DFT results

With r2SCAN+rVV10, we obtain for HfO2 with the monoclinic P21/c structure and dual cation substitution by Ba (3.12%) and Mo (3.12%) (stress-free, one quasi-random Hf30BaMoO64 cell) an effective coordination number of Ba of 6.6, a mean bond distance of Ba to its bonded neighbours of 2.470 Å, an effective coordination number of Hf of 6.7, a mean bond distance of Hf to its bonded neighbours of 2.127 Å, an effective coordination number of Mo of 6.0 and a mean bond distance of Mo to its bonded neighbours of 1.964 Å. With r2SCAN+rVV10, we obtain for Hf0.5Zr0.5O2 with the monoclinic P21/c structure and dual cation substitution by Ba (3.12%) and W (3.12%) (stress-free, one quasi-random Hf15Zr15BaWO64 cell) an effective coordination number of Ba of 6.6, a mean bond distance of Ba to its bonded neighbours of 2.477 Å, an effective coordination number of Hf of 6.7, a mean bond distance of Hf to its bonded neighbours of 2.129 Å, an effective coordination number of Zr of 6.7 and a mean bond distance of Zr to its bonded neighbours of 2.142 Å. Calculations on Ruddlesden-Popper-type Sr4Ti3O10 with barium substituting for 2 of the strontium atoms in 2 formula units (lowest arrangement found, stress-free, space group Cm) with r2SCAN+rVV10 (remark: not checked against measurements) yield an effective coordination number of Ba of 12.0, a greatest distance of any Ba atom from its ideal site of 0.01 Å, an average Ti–ligand bond length of 1.963 Å, a minimum bond length around Ti of 1.923 Å, an effective coordination number of Ti of 6 and a greatest distance of any Ti atom from its ideal site of 0.12 Å.